Simulation summary

We ran r2SCAN+rVV10 on Tl3Zn2Ta3O14 (11-20) (#166) (remark: from the mean of two faces 0.8 eV apart; a learned potential puts a cut that couldn't be used 0.13 J/m² lower; the crystal distorts in a learned potential) and found that its semilocal ionisation energy is 8.01 eV and its semilocal electron affinity is 7.08 eV.
When CsCuSnS3 (P-4m2) is calculated with r2SCAN+rVV10, the net magnetic moment is 0.00 μB per atom.
When Ni2FeTaO6 (#146) is calculated with HSE, the calculated least direct gap is 3.77 eV, the density is 7.14 g/cm³ and the energy above competing phases is 33 meV/atom.
When TiTc2Al (210) (#225) is calculated with r²SCAN, the surface energy is 2.19 J/m².
When maslovite (BiPtTe) is calculated with r²SCAN, the density is 11.62 g/cm³, the energy above competing phases is -7 meV/atom, the cohesive energy is 3.78 eV/atom and the states at Fermi level is 0.47 per eV per atom. In the lab, BiPtTe (maslovite, Pa-3) shows a density of 11.81 g/cm³.
When BaCu2P4 (115) (#70) is calculated with r²SCAN, the work function is 4.16 eV.
When BaSrTi2O6 (P4/mmm) is calculated with r²SCAN, the formation energy is -3.43 eV per atom.
When Sc5InN5 (#123) is calculated with r²SCAN, the volume is 12.8 Å³ per atom.
When W5O12F6 (P1) is calculated with r2SCAN+rVV10, the density is 6.36 g/cm³, the energy above competing phases is 35 meV/atom and the cohesive energy is 6.04 eV/atom.
We ran r²SCAN on a H interstitial (H_i) in Fe2AlB2 MAB phase and found that its binding energy of one added H atom is -0.61 eV, its volume that one added H atom takes up is 2.7 Å³, its change of the cell's net moment with one H atom added is 0.68 μB and its net moment lost on adding one H atom is -0.68 μB.
When CaNiSi2 (131) (#63) (spin-unpolarized) is calculated with GGA-PBEsol, the surface energy is 1.28 J/m².
When Si2BC2P (Cmc21) is calculated with DD-RSH-CAM, the calculated excess of the least direct gap over the band gap by DD-RSH-CAM is 0.00 eV.
When LuCuO2 (10-10) (#194) is calculated with r²SCAN, the ionization potential is 4.88 eV.
We ran r²SCAN on the (001) surface plane of ZnUO4 (zinc monouranate) (#60) and found that its ionization potential is 6.66 eV.
We ran r²SCAN on RbPd2 (#63) and found that its bulk modulus is 57 GPa.
We ran HSE on La24V7BO48 (#6) and found that its calculated band gap is 2.62 eV.